DFT results

1. ZrO2:Sc,Mo (6.25 and 3.12 cat%, respectively) in the monoclinic P21/c phase, 0 GPa, Zr29Sc2MoO64 quasirandom supercell, single configuration: r2SCAN+rVV10 (remark: not checked against measurements) Hill bulk modulus 162 GPa, Hill shear modulus 90 GPa
2. initially unpassivated, dimerized silicon (100) in the buckled p(2×2) structure, after adsorbing 10.2 hydrogen atoms per nm², surface unit cell of 1.18 nm²: RPBE//r2SCAN+rVV10 (remark: a rebuilt layer, which a real surface needn't reach; r2SCAN+rVV10 missed its lab check on level shifts) shift of the vacuum level from the unmodified surface (against the potential deep in the slab) -0.31 eV
3. 4H-SiC [P63mc], O on C's site next to P on Si's site, 4H polytype, charge +1, on the Si site with 4 C at 1.88 to 1.89 Å and the C site with 4 Si at 1.88 to 1.90 Å, atom: P with 3 C at 1.84 to 1.85 Å, part of the defect: HSE06 ΔSCF on r2SCAN geometries (remark: such values missed their lab check, which had only other elements) core-level P 2p binding-energy shift (relative to P on Si's site at charge +1) -2.23 eV
4. Li replacing Zn at the 180° (10-10) DW in wurtzite-phase ZnO, IDB*-type inversion domain wall (zigzag), defect in the -1 charge state, areal defect density 1/101 Å⁻²: HSE06 on r2SCAN+rVV10 geometries (remark: not checked against measurements; uncorrected for its images' field, which can attract the wall) binding energy to the wall (positive if they attract) 0.071 eV, size of its energy difference between the two domains 0.000 eV